First-principles data

Within SevenNet-0 (machine-learned potential), monoclinic AgGe₂AsP₂ (Cc) is found to have an E_form of -0.01 eV/atom.
The point defect Pt_Se (q = 0) (site 3 of 4) in a sheet of Hf₂PtSe₄Te₂ (27-atom supercell) was studied in mTASK, where its E_vac − E_VBM equals 4.90 eV.